DFT results

Ca2Cu4GeAs3 (No. 115), neutral vacancy on the arsenic sublattice (5-fold site), 30-atom host supercell, chemical potentials taken from the elemental phases by DFT (PBEsol) -> formation energy 2.82 eV